{"compound": "CH2C(C)CH* dissociation into CH2CC* + CH* on the nitrogen-terminated (10-11) surface of ε-TaN", "method": "rev-vdW-DF2", "length of the breaking C-C bond at the TS [Å]": 2.04, "absolute value of the transition-state imaginary frequency, frozen slab [cm-1]": 334, "net charge on the adsorbate at the saddle point (Bader partitioning) [e]": -1.19, "zero-point energy correction to the forward activation energy [eV]": -0.09}
{"compound": "AgAuZn2", "space_group": "Fm-3m", "system": "r2SCAN structure", "method": "HSE06 + Boltzmann transport with a constant relaxation time", "remark": "the same calculation in r2SCAN missed its lab check on Hall coefficients for a constant mean free path", "ordinary RH (295 K, B → 0) [×10⁻¹⁰ m³/C]": 0.440}